Calculated properties

| crystal | space group | system | functional | remark | relaxed interlayer spacing d_1,2 (layers numbered from the top) [angstrom] | relaxed interlayer spacing d_2,3 (layers numbered from the top) [angstrom] | relaxed interlayer spacing d_3,4 (layers numbered from the top) [angstrom] |
|---|---|---|---|---|---|---|---|
| Ru | P63/mmc, no. 194 | free-standing 0.68 nm thick (11-20) film, 5-atomic-layer slab, ordered Cl adsorption on the top side at a coverage of 5 × 10¹⁴ atoms/cm² | r2SCAN | magnetic here, unlike the bulk, perhaps spuriously | 1.295 | 1.359 | 1.349 |